DFT results

Crystal, Space group, System, Theory, Remark, Result
tetragonal lanthanum iridium phosphide LaIrP, I4_1md, DFT-r2SCAN optimised crystal structure, DFT (PBEsol), -, ρ₀λ product along a (constant mean free path approximation) 17.9 ×10⁻¹⁶ Ω m²; c-axis ρ₀λ figure of merit in the constant-mean-free-path approximation 24.1 ×10⁻¹⁶ Ω m²; ratio λ/⟨σ⟩ of mean free path to direction-averaged conductivity (constant λ) 19.6 ×10⁻¹⁶ Ω m²
Co(CO)3(NO) adsorbed on Si-terminated CoSi2(111) precovered with 2.7 Co per nm², -, 1.12 nm² cell, rev-vdW-DF2, an adsorbed state may be short-lived; it may split as it lands, longest Co-C bond length in the adsorbate 1.86 Å; longest C-O bond length in the adsorbate 1.20 Å; length of the Co–N bond in the adsorbed state 1.84 Å; length of the N–O bond in the adsorbed state 1.20 Å
gas-phase reaction LaCl3(thf) → LaCl3 + THF, -, thf: tetrahydrofuran, r2SCAN-D4//PBE0-D3(BJ), not checked against measurements, bond strength as the dissociation enthalpy at T = 298 K 120.1 kJ/mol
self-standing TiO2(100) film of 6 cationic layers derived from the bulk brookite structure, -, "Miller indices referred to a 9.2 × 5.4 × 5.1 Å cell, 1 H2O adsorbed per 28 Å² surface cell on each side", r2SCAN+rVV10, not checked against measurements; sensitive to the arrangement of H; the k-mesh can miss a band edge, "ionization energy averaged over both surfaces 7.50 eV; depth of the conduction band minimum below the vacuum level, averaged over both faces 4.79 eV; calculated bandgap energy (counting any surface states) 2.7 eV"
Al3Sc intermetallic, -, "B-steps, running along a close-packed direction with triangular microfacets, on the (111) surface, L12 structure, unreconstructed, one layer high, from the vicinal (332) surface with terraces 13.3 Å wide, lowest-energy edge termination in PBEsol at midway chemical potentials, whose least coordinated atom is Al with 7 neighbours, with 0.33 fewer Sc atoms per period than the crystal and its terraces would have, mean over the Al atoms with 7 neighbours within 3.46 Å", DFT (PBEsol), -, atomic shift from the bulk-truncated position perpendicular to the vicinal plane (positive toward the vacuum) -0.09 Å; average change from bulk in the lengths of bonds to neighboring atoms -2.0 %
amorphous SiO2 surface bearing 4.1 OH groups per nm², -, "(cyclopentadienyl)tris(dimethylamido)hafnium adsorbed, 1.45 nm² periodic slab model", transition-state theory on rev-vdW-DF2//r2SCAN+rVV10, not checked against measurements; one patch of a glass that a learned potential made; the slab has a lower form, Arrhenius parameter Ea of molecular desorption at 250 °C 1.06 eV; log10(k_des/s⁻¹) for molecular desorption at 150 °C 8.0; log10(k_des/s⁻¹) for molecular desorption at 250 °C 10.4; log10(k_des/s⁻¹) for molecular desorption at 350 °C 12.0
aqueous cleavage of the Si-O bond of Si(CH2Cl)(OH)2-OSiH3 (a cluster model of a low-k film or a silane's monolayer) by water (helped by H3PO4), -, "microsolvated by 3 extra waters, 1 mol/L etchant, associative route", r2SCAN-D4/SMD//B3LYP-D4, this method missed its lab check; the change with temperature is unreliable, log10 of the Eyring rate constant per bond (s⁻¹) at 80 °C and 1 M etchant -0.3; log10 of the Eyring rate constant per bond (s⁻¹) at 160 °C and 1 M etchant -0.1
Hf(O)H + H⁺ + 2e⁻ channel in the electron ionization of gas-phase Hf(O)H2, -, -, ωB97M-V//ωB97X-D3(BJ), not checked against measurements, "Eth (thermochemical, 0 K) 16.53 eV"
metal-insulator-metal stack of amorphous HfO2 and amorphous SiO2 with TiN(001) electrodes (oxygen excess of 1.7 nm⁻²), -, added F atom (bonded to 1 Ti at 1.98 Å and 1 Hf at 2.14 Å with an angle of 103°; 1.8 Å into the amorphous HfO2 from the electrode's outer plane) at interstitial F (1.8 Å into the amorphous HfO2 from the electrode's outer plane) in a stack, PBEsol ΔSCF on r2SCAN geometries, atoms' shifts narrowly missed their lab check; one small model of the interface; includes a wider rearrangement of the stack; the oxide's binding energies are probably too high, "binding energy of the fluorine 1s core level from the Fermi energy, calibrated using one experimental line 684.82 eV"
(0001)-oriented β-Si3N4 capped with F and NH at respective areal densities of 6.0 and 6.0 per nm², -, "etch step (*N)2(*NH)SiF + HCl(g) → (*N)2SiClF···*NH2 (HCl adding across the Si-N back bond (to *NH)), lateral cell size: 1.50 nm²", r2SCAN+rVV10, this method missed its lab check on barriers, Ea (from the adsorbed state) 1.27 eV; transition-state energy relative to the separated reactants 1.00 eV; reverse barrier 0.25 eV; overall barrier height (largest energy of any state relative to any preceding state) 1.27 eV
antiparallel bilayer of GaSe-type AlS on H-MoTe2 in AbA CbbC stacking, -, "stacking written from the bottom layer up, anion sites capitalized, lattice mismatch fully accommodated by strain", DFT-LDA, not checked against measurements, calculated bandgap energy 0.7 eV
amorphous Ta2O5 with 4.7 OH per nm², -, "MoO2Cl2 adsorbed on a full inhibitor layer of butanethiol (bound by BuSH + OH* → C4H9S* + H2O; 3.1 per nm²), 1.27 nm² cell", r2SCAN+rVV10, not checked against measurements; includes a rearrangement of the surface; one patch of a glass that a learned potential made; the slab has a lower form, energy change on adsorption of the intact molecule (negative if bound) -0.99 eV
removal of one hydrogen atom from an isolated RhH(PF3) molecule to leave Rh(PF3), -, -, ωB97M-V//ωB97X-D3(BJ), not checked against measurements, bond dissociation energy D_0 2.63 eV
an O vacancy near the interface of amorphous HfO2 on amorphous InGa3Zn2O8, -, "1.4 Å into the amorphous InGa3Zn2O8 from interface 1, at a site bonded to 2 Ga + 1 Hf", HISS, one site in one model; a metastable level in HSE06; includes a wider rearrangement of the stack; not converged with the cell's size; the same calculation in HSE06 missed its lab check, +1/0 trap level above the valence band edge of amorphous InGa3Zn2O8 2.44 eV
cubic AuAl2 intermetallic, Fm-3m, "H_{i} center, lowest-energy site, H referenced to gas-phase H2", RPBE on rescaled r2SCAN geometries, not checked against measurements, E_sol (no ZPE) 1.18 eV; ZPE-corrected solution energy (ZPE from r2SCAN) 1.23 eV
"free-standing HfO2 slab (parent phase: tetragonal P42/nmc, orientation: (112), cation layers: 8)", -, "atomic oxygen chemisorbed as peroxide, 3 per side in each 36 Å² surface cell, axes of the 3.6 × 3.6 × 5.2 Å cell", r2SCAN+rVV10, not checked against measurements; it may have no barrier to the lower form; only metastable, average bond length of 3-fold coordinated surface O 2.06 Å; mean QTAIM charge of surface O with 3 nearest-neighbour cations -1.28 e; mean bond length of peroxide O bound to 1 cation (at the surface) 2.00 Å; mean Bader charge of peroxide O bound to 1 cation (at the surface) -0.55 e; mean bond length of peroxide O bound to 2 cations (at the surface) 2.19 Å; mean Bader charge of peroxide O bound to 2 cations (at the surface) -0.66 e